Computed values

nickel interstitial in amorphous Si3N4, charge state 0, averaged over the lowest-energy site in each cell | DD-PBE0 on r²SCAN geometries (remark: not checked against measurements; a learned potential made the glass; the guest binds to a flaw of the glass in some cells) | solution energy (against a free Ni atom) -2.74 eV
amorphous indium gallium zinc oxide with an atomic ratio of In:Ga:Zn = 5:1:6, In atom (neighbours O at 2.07, 2.15, 2.17, 2.20, 2.28 and 2.30 Å; nearest metal Zn at 2.90 Å; 3.91 Å from the defect) at interstitial H (charge 0; as H on metal; nearest metals Zn at 1.6 Å, Zn at 1.8 Å, Zn at 2.4 Å, Zn at 3.2 Å and Zn at 3.3 Å) | r²SCAN (remark: a learned potential made the glass; the structure isn't a minimum in HSE06; this method's Ga and In couplings were 30 to 70% too small in two measured radicals; the isotropic part lacks core polarization; this form is never the stable one in HSE06) | isotropic ¹¹⁵In hyperfine coupling -39.9 MHz | principal ¹¹⁵In hyperfine value (smallest in size) -39.5 MHz | principal ¹¹⁵In hyperfine value (middle in size) -39.9 MHz | principal ¹¹⁵In hyperfine value (largest in size) -40.3 MHz
oxygen vacancy in amorphous In–Ga–Zn–O (In:Ga:Zn = 1:2:1), number of atoms: 171, sample index: 2 | HSE06 (relaxed in HSE06) (remark: a learned potential made the glass; not checked against measurements; corrected for the glass's own relaxation) | long-range migration barrier from the deepest site (charge +2) 1.26 eV
H interstitial close to the Si(001)/HfO2 interface, 0.3 Å into the Si from interface 1, the upper (001) face of Si against HfO2, bonded to 1 O at charge +1, bonded to 2 Hf at charge -1 | HSE06 (remark: one site in one model; one charge is only metastable; its depth differs with its charge; this method missed its lab check) | transition level above valence band of Si (+1/-1) 1.43 eV | transition level below conduction band of Si (+1/-1) -0.30 eV | transition level above valence band of amorphous HfO2 (+1/-1) 3.60 eV | transition level below conduction band of amorphous HfO2 (+1/-1) 1.95 eV
H + Cl system (two neutral atoms in free space), lowest electronic state found, head-on collision, vs. center-of-mass energy | scalar-relativistic r²SCAN (remark: not checked against measurements) | distance of closest approach (at 1 eV) 0.885 Å | distance of closest approach (at 3 eV) 0.844 Å | distance of closest approach (at 10 eV) 0.746 Å | distance of closest approach (at 30 eV) 0.606 Å | distance of closest approach (at 100 eV) 0.415 Å | distance of closest approach (at 300 eV) 0.2434 Å
an isolated pair of neutral Sr and Nb atoms, lowest electronic state found | scalar-relativistic r²SCAN | energy of the next electron configuration found above the lowest (1.1 Å apart) 0.16 eV | energy of the next electron configuration found above the lowest (1.2 Å apart) 0.49 eV | energy of the next electron configuration found above the lowest (1.3 Å apart) 0.50 eV | energy of the next electron configuration found above the lowest (1.4 Å apart) 0.11 eV | energy of the next electron configuration found above the lowest (1.5 Å apart) 0.21 eV | energy of the next electron configuration found above the lowest (1.6 Å apart) 0.44 eV
wurtzite GaN with 33.3% In on the cation sublattice, uniform switching path through layered-hexagonal, (0001) film, ε_biax = -2%, one quasirandom Ga32In16N48 cell | r²SCAN (remark: not checked against measurements) | switching barrier 586.9 meV per formula unit | energy of the reversed state relative to the start, with the dopants left in place 0.2 meV per formula unit | spontaneous polarization (half the charge switched along c) 131.7 μC/cm²
H added to a threefold-coordinated Si atom (bonded to three C) near the interface of SiO2 with the polar surfaces of 4H-SiC (model 2), depth 0.8 Å in the 4H-SiC, SiO2 on Si-face (0001), interface 1 | r²SCAN (remark: one site in one model; a lower structure may be missing; the same calculation in HSE06 missed its lab check) | passivation reaction energy (negative if exothermic) exchanging atoms with H2 molecules (Fermi level at mid-gap of 4H-SiC) -1.44 eV
adsorbed Ta(HI)(NH)I2 species on the N-terminated (10-11) facet of ε-phase TaN | rev-vdW-DF2 (remark: this method missed its lab check; some starts fell apart, so it may be short-lived) | formation energy (against Ta(s), HI(g), NH3(g) and H2(g)) -6.07 eV
H_O in a-InGaO (In:Ga = 1:1), average of 5 sites, each surrounded by 3 In + 1 Ga | HSE06 (remark: a learned potential made the glass; not checked against measurements) | reaction energy per H of filling the vacancy from H2 gas (negative if favourable) (charge 0 when empty and +1 when filled, Fermi level at the conduction band minimum) -0.40 eV | reaction energy per H of filling the vacancy from H2 gas (negative if favourable) (charge +2 when empty and +1 when filled, Fermi level at the conduction band minimum) -0.47 eV
O2/RhAl(110) with mixed Al/Rh termination | r²SCAN+rVV10//rev-vdW-DF2 (remark: the same calculation in rev-vdW-DF2 missed its lab check; some starts fell apart, so it may be short-lived) | adsorption energy (negative if bound) -1.34 eV | formation energy (against H2O(g) and H2(g)) 3.62 eV
a-InGaZnO4 (low density, 5.53 g/cc), nearest metal to an H on metal at an O vacancy holding two H (charge 0) | LAK on r²SCAN geometries (remark: such values missed their lab check, which had only other elements; a learned potential made the glass; some sites aren't minima in HSE06) | size of the quadrupole coupling C_Q of ¹¹⁵In (mean over 6 sites where that is In) 382 MHz | size of the quadrupole coupling C_Q of ¹¹⁵In (lowest of 6 sites where that is In) 107 MHz | size of the quadrupole coupling C_Q of ¹¹⁵In (highest of 6 sites where that is In) 603 MHz | scatter (1σ) of the size of the quadrupole coupling C_Q of ¹¹⁵In (over 6 sites where that is In) 202 MHz